We ran r²SCAN on HSE06 geometries on the Mn-Zn pair (Mn_Ga–Zn_Ga) in hexagonal GaN (charge 0, spin 3/2, about Cs symmetry, nucleus: Ga with 4 N at 1.93 to 2.00 Å, 3.18 Å from the atom with the most spin) and found that its e²qQ/h for ⁶⁹Ga is 16.7 MHz and its net unpaired spin inside the atomic Voronoi polyhedron is 0.006 electrons.